We ran optB88-vdW//r2SCAN+rVV10 on the reaction AlEt3 → AlEt2* + Et* (AlEt3 = triethylaluminium) at a full inhibitor layer of aniline (bound by aniline → C6H6N* + ½ H2; 1.9 per nm²), less one molecule per cell, on Ru (0001), bare (cell footprint 1.57 nm²) (remark: not checked against measurements; an unconfirmed saddle) and found that its E$_{TS}$ − E(separated reactants) is -2.28 eV.
We ran r2SCAN+rVV10 on the reaction Hf(NMe2)4 → C8H23HfN4* + H* (by C-H scission; Hf(NMe2)4 = tetrakis(dimethylamido)hafnium) at a full inhibitor layer of 1-hexyne (bound by BuCCH → C6H9* + ½ H2; 6.1 per nm²), less one molecule per cell, on bare Cu(111) (1.48 nm² cell) (remark: not checked against measurements; a surface atom is drawn up, over an unknown barrier; from a constrained structure, not a true saddle) and found that its E$_{TS}$ − E(separated reactants) is 2.99 eV and its transition-state energy relative to the adsorbed state is 3.80 eV.